P21/c monoclinic phase of HfO2 with Nd dopants at 18.8% of cation sites and charge-neutralizing O vacancies at 4.69% of sites, fully relaxed, single Hf26Nd6O61 SQS | r²SCAN | one third of the trace of the static dielectric tensor at fixed strain: 18.7 | ε_min^S (static, smallest principal value): 16.5 | second-largest principal static permittivity at constant strain: 18.9 | largest principal static relative permittivity ε^S: 20.8
monoclinic P21/c Hf0.5Zr0.5O2 doped with 6.25% Ce on the cation sites, εxx = εyy = -2% referred to the polar phase's (001) plane, this phase's own lowest-energy orientation, one SQS realization, Hf15Zr15Ce2O64 | r²SCAN (remark: not checked against measurements) | one third of the trace of the static dielectric tensor at fixed strain: 18.9 | strain-clamped static relative permittivity normal to the film, longest cell axis out of plane and unique twofold axis in plane: 16.3 | average high-frequency dielectric constant ε∞: 4.85 | ε_min^S (static, smallest principal value): 16.0 | second-largest principal static permittivity at constant strain: 19.8 | largest principal static relative permittivity ε^S: 20.8
polar orthorhombic (space group No. 29) ZrO2 co-substituted with Gd (3.12% of cation sites) and Ga (3.12% of cation sites) plus compensating O-site vacancies (1.56% of O sites), fully relaxed, single Zr30GdGaO63 SQS | r2SCAN+rVV10 | one third of the trace of the static dielectric tensor at fixed strain: 26.7 | εa at fixed strain (static, long axis): 21.7 | strain-clamped static dielectric constant εbb: 27.2 | polar-axis (c) static dielectric constant, strain-clamped: 31.3
polar orthorhombic (Pca21) ZrO2 with Si on 3.12% of the cation sites and uncompensated vacancies on 3.12% of the O sites, stress-free, one quasi-random Zr31SiO62 cell | r²SCAN (remark: not checked against measurements) | one third of the trace of the static dielectric tensor at fixed strain: 26.7 | average high-frequency dielectric constant ε∞: 5.48 | εa at fixed strain (static, long axis): 22.1 | strain-clamped static dielectric constant εbb: 29.2 | polar-axis (c) static dielectric constant, strain-clamped: 28.9
tetragonal P42/nmc ZrO2 with Ge substituting 6.25% of the cations, εxx = εyy = 0% referred to the polar phase's (001) plane, this phase's own lowest-energy orientation, one SQS realization, Zr30Ge2O64 | DFT-LDA (remark: the same calculation in r2SCAN+rVV10 missed its lab check) | one third of the trace of the static dielectric tensor at fixed strain: 38.3 | clamped out-of-plane static dielectric constant with the c axis lying in the film plane: 47.1 | ε_min^S (static, smallest principal value): 19.6 | second-largest principal static permittivity at constant strain: 46.2 | largest principal static relative permittivity ε^S: 49.2
tetragonal (P42/nmc) Hf0.5Zr0.5O2 with Ga on 12.5% of the cation sites and compensating vacancies on 3.12% of the O sites, clamped to the polar phase's (111) plane at -2% biaxial strain, in its own lowest orientation, one quasi-random Hf14Zr14Ga4O62 cell | r²SCAN (remark: the same calculation in r2SCAN+rVV10 missed its lab check; the tetragonal cell is distorted, and is tetragonal only on average; linear only in small fields) | one third of the trace of the static dielectric tensor at fixed strain: 25.5 | zero-frequency out-of-plane permittivity, strain-clamped, with the fourfold axis roughly 55° from the film normal: 25.5 | ε_min^S (static, smallest principal value): 23.8 | second-largest principal static permittivity at constant strain: 24.9 | largest principal static relative permittivity ε^S: 28.0
a (111) superlattice of rock-salt MgO and BeO, 5 and 1 cation planes in turn, stress-free, space group C2/m, pseudocubic axes a ≤ b ≤ c, single domain at 0 K and fixed strain | GGA-PBEsol (remark: not checked against measurements; r2SCAN+rVV10 misses the rise in permittivity seen in real (Be,Mg)O films) | mean static relative permittivity: 10.2 | zero-frequency relative permittivity along the layer normal: 9.28 | static dielectric constant ε0 in the a direction: 9.48 | static relative permittivity along the b axis: 9.62 | c-axis static κ: 11.4
Sc,Ta-codoped polar orthorhombic HfO2 (Pca2₁) with 6.25% Sc and 6.25% Ta on the cation sites, fully relaxed, single Hf28Sc2Ta2O64 SQS | HSE | one third of the trace of the static dielectric tensor at fixed strain: 21.4 | εa at fixed strain (static, long axis): 18.8 | strain-clamped static dielectric constant εbb: 23.3 | polar-axis (c) static dielectric constant, strain-clamped: 22.0
monoclinic (P21/c) ZrO2 with Sc on 3.12% of the cation sites and Ta on 3.12% of the cation sites, stress-free, one quasi-random Zr30ScTaO64 cell | r²SCAN | one third of the trace of the static dielectric tensor at fixed strain: 20.2 | ε_min^S (static, smallest principal value): 16.6 | second-largest principal static permittivity at constant strain: 21.2 | largest principal static relative permittivity ε^S: 22.9
TiO2 anatase, epitaxial (001) film at -2% misfit strain, I41/amd symmetry, undistorted anatase axes with a ≤ b, single-domain state at 0 K, strain held fixed | GGA-PBEsol (remark: the same calculation in r2SCAN+rVV10 missed its lab check) | mean static relative permittivity: 37.9 | total (electronic + ionic) out-of-plane dielectric constant: 29.1 | static dielectric constant ε0 in the a direction: 42.3 | static relative permittivity along the b axis: 42.3 | c-axis static κ: 29.1
P21/c monoclinic phase of Hf0.5Zr0.5O2 with Mg dopants at 3.12% of cation sites and charge-neutralizing O vacancies at 1.56% of sites, fully relaxed, single Zr16Hf15MgO63 SQS | HSE | one third of the trace of the static dielectric tensor at fixed strain: 17.9 | ε_min^S (static, smallest principal value): 15.2 | second-largest principal static permittivity at constant strain: 18.5 | largest principal static relative permittivity ε^S: 19.9
rutile TiO2 supercell (8 formula units) with 2 La and 1 Mo substituting for Ti atoms, most stable of the configurations considered, sp. gr. P1, a ≤ b (ideal rutile axes), single domain at 0 K, cell fixed at its stress-free shape and volume | DFT-LDA (remark: the same calculation in r2SCAN+rVV10 missed its lab check; the rutile cell is partly reconstructed; the cell is polar, so this may be a frozen ferroelectric's response; undoped rutile TiO2 comes out much too soft) | mean static relative permittivity: 30.3 | static dielectric constant ε0 in the a direction: 33.3 | static relative permittivity along the b axis: 35.0 | c-axis static κ: 22.7